DFT results

We ran DD-PBE0 on HSE06 geometries on Cd on Ga's site next to Zn on Ga's site in zinc-blende GaP (F-43m) (charge -1, spin 1/2, about Cs symmetry, nucleus: P with 4 Ga at 2.35 to 2.37 Å, 3.73 Å from the atom with the most spin, mean of 2 alike) (remark: the isotropic part lacks core polarization) and found that its ³¹P Fermi contact hyperfine constant is 9.84 MHz and its ³¹P dipolar HFC A_dip (A∥ = A_iso + 2A_dip) is 11.1 MHz.